When gaseous Nb(NtBu)Cl⁺ (doublet, cation of: (tert-butylimido)chloroniobium) is calculated with ωB97X-D3(BJ), the Hirshfeld partial charge on niobium is 1.04 e, the net Hirshfeld charge on the t-butylimido ligand is 0.05 e, the Hirshfeld partial charge on chlorine is -0.09 e, the net Hirshfeld spin population at the Nb site is 1.03, the tert-butylimido Hirshfeld spin population is -0.05 and the net Hirshfeld spin population at the Cl site is 0.02.

We ran ωB97X-D3(BJ) on gaseous NbOCl2⁻ (triplet, anion of: dichlorooxoniobium) (remark: a ground state's spin is unsure) and found that its Hirshfeld partial charge on niobium is 0.36 e, its Hirshfeld partial charge on oxygen is -0.52 e, its Hirshfeld charge q(Cl) per atom is -0.42 e, its net Hirshfeld spin population at the Nb site is 1.87, its net Hirshfeld spin population at the O site is -0.02 and its Hirshfeld spin population per Cl atom is 0.07.